According to GGA-PBEsol, VZr in Pm3̄m (under uniaxial strain of +2.4% in the [001] direction) has a maximum atom-resolved spin moment of 1.651 μB, an elastic strain energy of 2.654 meV/atom and a σ (uniaxial, tension positive) of 1.975 GPa.